At the DFT-r2SCAN level, a Ga atom (with a share of the trapped electrons; neighbours O at 1.86, 1.89 and 2.14 Å; nearest metal Zn at 2.49 Å; 1.63 Å from the defect) at an O vacancy (charge 0; the missing O was bonded to 1 In, 1 Ga and 2 Zn; nearest metals Ga at 1.6 Å, Zn at 1.9 Å, Zn at 2.5 Å, In at 2.5 Å and Ga at 3.5 Å) in melt-quenched amorphous InGaZnO4 (quench rate 3 K/ps) (remark: a learned potential made the glass) shows a gain of s electrons in the atom's sphere (relative to the same atom without the defect) of 0.12.